Ir self-diffusion in bulk fcc Ir by r²SCAN (remark: this method missed its lab check) -> V_Ir formation energy 1.67 eV, formation energy E_f of the Ir self-interstitial defect 9.38 eV